Crystal & Symmetry & Case & Functional & Remark & Result & lab value \\
\hline
Sc$_{2}$InAlN$_{4}$ & Cmmm & +1% uniaxial strain along [100] & LAK & - & hole effective mass (harmonic mean over directions) 0.364 mₑ; strain energy per atom 1.287 meV atom⁻¹; longitudinal stress in uniaxial tension (+) or compression (−) 3.808 GPa & - \\
LiF & F$\bar{4}$3m & - & HSE & - & computed band-gap energy 10.32 eV & LiF (NaCl structure, Fm-3m): band gap 13.6 eV \\
GaSbSe$_{3}$ & - & two-dimensional crystal & GGA-PBE & - & computed band-gap energy 0.44 eV & - \\
AgGaOTe & R3m & at 4 GPa & DFT-LDA & - & density of electronic states g(E) within roughly 0.2 eV on either side of the Fermi level 0.330 states/eV per atom & - \\
rock-salt MgSe & Fm$\bar{3}$m & - & r²SCAN & - & volume 20.5 A^3/atom & - \\
HfWO4 & P4/mmm & -0.75% uniaxial strain along [001] & SCAN & - & density of electronic states g(E) within roughly 0.2 eV on either side of the Fermi level 0.581 states/eV per atom & - \\
Ag3Cd & Pnnm & +1% biaxial strain in the (100) plane, other dimensions held & GGA-PBEsol & - & computed band-gap energy 0.00 eV & - \\
Tl$_{2}$Hf$_{2}$MnF$_{14}$ & C2/m & - & PBE+U & - & a 9.495 Å; lattice parameter b 7.139 Å; unit cell dimension c 9.268 Å; angle between the a and c axes of the conventional cell 93.00 deg & - \\
SnPbSi2O8 & Pmmm & - & vdW-DF-cx & doubtful: it includes the strain energy of another functional's geometry & heat of formation -1.69 eV per atom & - \\
MnFeP2Se6 & - & sheet & GGA-PBEsol & - & largest local magnetic moment (spin contribution) 4.003 μB & - \\
Co$_{2}$CS & Pmn2$_{1}$ & -0.5% biaxial strain in the (010) plane & DFT-LDA & - & density of electronic states g(E) within roughly 0.2 eV on either side of the Fermi level 0.758 states/eV per atom & - \\
MgZnGe2O6 & R3 & at 6 GPa & PBE0@PBE & - & computed minimum direct band gap 6.045 eV & - \\